DFT results

r2SCAN ΔSCF run on amorphous Al2O3 between Mo(110) electrodes, Al atom (bonded to 5 O at 1.80 to 1.99 Å; 5.0 Å into the amorphous Al2O3 from the electrode's outer plane) in a stack (remark: atoms' shifts narrowly missed their lab check; one small model of the interface; the stack has a lower, rebuilt form; the oxide's binding energies are probably too high) finished: Al 2p BE (vs. EF, calibrated to one measured line) = 75.49 eV
r2SCAN ΔSCF run on amorphous HfO2 between W(110) electrodes with 6.2 more O per nm², added Al atom (bonded to 1 O at 1.82 Å and 7 W at 2.65 to 3.05 Å; in the electrode's outer plane) at Al on W's site (in the electrode's outer plane) in a stack (remark: atoms' shifts narrowly missed their lab check; one small model of the interface; the stack has a lower, rebuilt form; the oxide's binding energies are probably too high) finished: Al 2p BE (vs. EF, calibrated to one measured line) = 72.83 eV
HSE06 ΔSCF run on orthorhombic Hf0.5Zr0.5O2(100) on amorphous SiO2, added Al atom (bonded to 4 O at 1.77 to 1.83 Å; 1.7 Å into the orthorhombic Hf0.5Zr0.5O2 from the interface) at an O vacancy with 2 Al in place of Hf and Zr beside it (charge 0; 1.1 Å into the orthorhombic Hf0.5Zr0.5O2 from the interface) in a stack (remark: atoms' shifts narrowly missed their lab check; one small model of the interface; the alloy is an ordered stand-in) finished: core-level Al 2p binding energy (from the valence band maximum of orthorhombic Hf0.5Zr0.5O2, calibrated to one measured line) = 71.79 eV
r2SCAN ΔSCF run on amorphous Al2O3 between TiN(001) electrodes, Al atom (bonded to 5 O at 1.82 to 2.11 Å and 1 N at 2.00 Å; bonded to the added O; 2.0 Å into the amorphous Al2O3 from the electrode's outer plane) at interstitial O (1.9 Å into the amorphous Al2O3 from the electrode's outer plane) in a stack (remark: atoms' shifts narrowly missed their lab check; one small model of the interface; the stack has a lower, rebuilt form; includes a wider rearrangement of the stack; the oxide's binding energies are probably too high) finished: Al 2p BE (vs. EF, calibrated to one measured line) = 75.36 eV